Q: What does r²SCAN give for gallium-site magnesium paired with arsenic-site nitrogen in GaAs (charge -1) (remark: such values missed their lab check; one k-point can split like atoms by about 0.3 eV)?
A: The initial-state As 3d BE shift vs. the perfect crystal (avg. of 3 atoms, 3.3 Å from defect center) is -0.71 eV, the initial-state As 3d BE shift vs. the perfect crystal (avg. of 5 atoms, 4.0 Å from defect center) is -0.20 eV and the initial-state As 3d BE shift vs. the perfect crystal (avg. of 3 atoms, 4.7 Å from defect center) is -0.17 eV.

Task: estimate the r²SCAN result for aluminum-site silicon paired with aluminum-site silicon in AlAs (charge 0) (remark: such values missed their lab check; one k-point can split like atoms by about 0.3 eV).
Answer: As 3d XPS binding energy shift from the pristine host (initial-state approximation, one atom 1.8 Å away from the defect center) -0.21 eV, initial-state As 3d BE shift vs. the perfect crystal (avg. of 2 atoms, 2.5 Å from defect center) 0.13 eV, As 3d XPS binding energy shift from the pristine host (initial-state approximation, one atom 3.4 Å away from the defect center) 0.11 eV, initial-state As 3d BE shift vs. the perfect crystal (avg. of 2 atoms, 3.8 Å from defect center) 0.49 eV, As 3d XPS binding energy shift from the pristine host (initial-state approximation, one atom 5.0 Å away from the defect center) -0.09 eV and As 3d XPS binding energy shift from the pristine host (initial-state approximation, one atom 5.3 Å away from the defect center) 0.46 eV